Simulation summary

r2SCAN gives Al₃Mo₄Ge₅ (space group No. 153) a K_0 of 178 GPa.
r2SCAN+rVV10 gives RbCs₃SiTe₄ (space group No. 218) (NM calculation) an average volume per atom of 46 A^3/atom.
rev-vdW-DF2 predicts that LaC₂ (lanthanum dicarbide) (space group No. 71) has a formation energy per atom of -0.3 eV/atom. In experiments on LaC2 (I4/mmm), the formation enthalpy is -0.246 eV/atom (298 K).
r2SCAN+U predicts that a (001) slab of ordered Rb₀.₅K₀.₅Ni₂CoO₆ (space group No. 12) (NM calculation) has a specific surface energy of 0.4 J/m^2.